At the DFT-r2SCAN level, a substitutional aluminum impurity at the hafnium site adjacent to a substitutional zirconium impurity at the hafnium site (Al_Hf–Zr_Hf) in hafnium oxide [Pca2_1, orthorhombic] (remark: the host may rearrange around Al_Hf–Zr_Hf(+2)) shows a double donor level (2+/+) above Ev of -0.22 eV. At the DFT-HSE06 level, N on O's site in cubic Y2O3 [Ia-3] (remark: shallow levels aren't counted) shows a highest stable charge state of 4 e and a min. stable charge state of -1 e. At the DFT-r2SCAN level, the (110) surface of VW3 [Fm-3m] (ending in VW3 over VW3) shows a mean in-plane tensile surface stress of 4.3 N/m. At the DFT-HSE06 level, a selenium–tungsten divacancy (V_Se–V_W) in 2H-tungsten diselenide (remark: v_Se–v_W(-3) may not be converged) shows a binding energy of the complex for Fermi energy at the conduction band edge (energy cost of separating the pair) of 1.53 eV. According to DFT-HSE06, the (10-1) surface of TeSeO [P21/m] (ending in Te over O, from the bulk band edges) has a VBM depth below vacuum of 5.71 eV. At the DFT-HSE06 level, a random solid solution of Sc0.5Y0.5VO4 [I4_1/a, tetragonal] shows a bandgap calculated with spin–orbit coupling (SOC) of 4.15 eV and a computed bowing parameter b of the energy gap of 0.16 eV. At the r2SCAN with HSE06 band edges level, a substitutional phosphorus impurity at the sulfur site (P_S) in wurtzite zinc sulfide [P6_3mc, hexagonal] shows a number of unpaired electrons in the +2 charge state of 1, a number of unpaired electrons in the +1 charge state of 0.00, a number of unpaired electrons in the 0 charge state of 1 and a number of unpaired electrons in the -1 charge state of 0.00. At the DFT-r2SCAN level, a neutral rhodium monovacancy (V_Rh) in L12 TaRh3 (Rh-rich regime) shows a defect formation energy without geometry optimisation of 3.06 eV and a change in total magnetic moment of 0.0 μ_B.